First-principles data

We ran r2SCAN+rVV10 on layered boron nitride-structured BN(0001) covered by Sc(0001) and found that its spacing is 1.77 Å. When HgIn(01-12) on SrPd<sub>2</sub>(111) is calculated with r2SCAN+rVV10, the work of separation is 2.06 J/m², the shortest distance across is 2.65 Å and the contact potential is 1.17 eV.